Simulation summary

AMSET (r2SCAN's bands fitted to HSE06's, with spin-orbit coupling) run on wurtzite-stannite Cu2MgSnS4, temperature: 300, bands: hse06, carriers: holes, doping: 19 finished: Seebeck coefficient calculated with AMSET at 300 K and a hole concentration of 10¹⁹ cm⁻³ = 373 μV/K, AMSET-calculated p-type power factor maximized over carrier concentration at 300 K = 28.1 μW/(cm K²), peak p-type ZT at 300 K with an assumed lattice thermal conductivity = 0.43